Calculated properties

According to GGA-PBEsol, the band of the umbrella of GeH3 bonded to Si (mixed with the umbrella of GeH3 bonded to Ge; one mode per cell) at the reacting site after the step Ge2H6(g) → GeH3* + GeH3* (at neighbouring atoms of two dimers in one row (bare Si and bare Ge)) on otherwise H-covered Si(001)-2×1 (2.4 nm² cell) (remark: the product may have lower forms) has a harmonic frequency of 743 cm-1.